crystal	symmetry	case	method	formation enthalpy [eV]
Ca2Cu4Zn3Al intermetallic	P-4m2, no. 115	neutral copper-on-zinc antisite defect (Cu_{Zn}) (5-fold site), pure-element reservoirs, 30-atom supercell	PBEsol	0.41